Computed values

| Formula | Symmetry | Case | Functional | γ_surf [J/m²] |
|---|---|---|---|---|
| SnSe3 | P21/m, #11 | (102)-oriented surface | r²SCAN+rVV10 | 0.25 |
| HfGe | Pnma | (211) surface | DFT (PBEsol) | 1.62 |
| Ga9Ni2Ca3 | Immm, #71 | (011)-oriented surface, no spin | r2SCAN meta-GGA | 1.00 |
| InMgCuTe3 | I-42d, #122 | (105)-oriented surface | r2SCAN meta-GGA | 0.39 |
| GaZn2Ti | P4/mmm, #123 | (110)-oriented surface | r2SCAN meta-GGA | 1.74 |
| Pd4La3 | R-3, #148 | (14-50)-oriented surface | r²SCAN+rVV10 | 1.14 |
| Y8Si11 | Imm2, #44 | (123)-oriented surface | DFT (PBEsol) | 1.22 |
| Pd2ZrCa | Fm-3m, #225 | (111)-oriented surface | r2SCAN meta-GGA | 1.07 |
| Al4Y4O11 | P1, #1 | (11-2)-oriented surface | r2SCAN meta-GGA | 1.53 |
| Co16Si15P | Fm-3m | (110) surface | r2SCAN meta-GGA | 0.97 |
| WTiSi | Pnma, #62 | (101)-oriented surface | r2SCAN meta-GGA | 2.48 |
| IrRh5Hf4 | C2/m, #12 | (100)-oriented surface | r2SCAN meta-GGA | 2.27 |
| ZnKPO4 | P21, #4 | (100)-oriented surface | r2SCAN meta-GGA | 0.45 |
| La3IrPt | C2/m | (001) surface | r2SCAN meta-GGA | 0.65 |
| CuSbSe | Pnma, #62 | (100)-oriented surface | r²SCAN+rVV10 | 0.50 |
| Sn3Zr5Si | P63/mcm, #193 | (21-30)-oriented surface | r2SCAN meta-GGA | 1.62 |